Calculated properties

formula & symmetry & case & theory & remark & result \\
\hline
CaIrSn & P4/nmm & - & MS-B86bl & - & electronic DOS in a window of about ±0.2 eV centered on the Fermi energy 0.502 states/eV per atom \\
Hf3SiO8 & No. 121 & constrained to the Hf3GeO8 lattice & optB88-vdW & - & calculated energy band gap 4.55 eV \\
Pd2Au7 & No. 162 & - & r²SCAN & - & a-axis length 5.006 Å; unit-cell parameter c 7.010 Å; ρ 17.37 g cm⁻³; average nearest-neighbor distance ⟨d_NN⟩ 2.845 Å; average bond length from Pd to its 12 closest atoms 2.867 Å \\
Ga2AlB2P5 & Cm & - & GGA-PBEsol & - & enthalpy of formation -0.28 eV atom⁻¹ \\
BaAl2Te4 & No. 125 & - & GGA-PBEsol & - & enthalpy of formation -0.86 eV atom⁻¹ \\
CsRbLi2Se2 & P4mm & - & SG4 & - & enthalpy of formation -1.14 eV atom⁻¹ \\
VTa4HfC6 & P-3m1 & - & HSE & - & enthalpy of formation -0.75 eV atom⁻¹ \\
LaSc3Se4O4 & No. 5 & - & HSE & doubtful & average electron effective mass 0.36 mₑ \\